Simulation summary

formula  case  method  remark  result
vitreous InGaZnO$_{4}$  reaction Zn-O + HF → Zn-F + H-O of one molecule with one Zn-O bond, at one 2 Å bond picked for a low transition state, with the attacked Zn bonded to 4 O, and the leaving O to 1 Ga, 2 Zn and 1 In at angles of 111°, 120° and 122° to the bond, before the molecule comes  r2SCAN+rVV10  a learned potential made the glass  partial charge of the attacked zinc from Bader analysis 1.29 e; AIM charge on the departing oxygen atom -1.28 e
amorphous Zn2SiO4  reaction Zn-O + H2O → Zn-OH + H-O of one molecule with one Zn-O bond, at one 1.96 Å bond picked as typical, with the attacked Zn bonded to 4 O, and the leaving O to 1 Si and 2 Zn at angles of 113° and 121° to the bond, at the transition state  r2SCAN+rVV10  a learned potential made the glass; other bonds change too  partial charge of the attacked zinc from Bader analysis 1.39 e; AIM charge on the departing oxygen atom -1.50 e; QTAIM charge of the molecule's O atom -1.31 e; Bader charge of the transferred hydrogen 0.65 e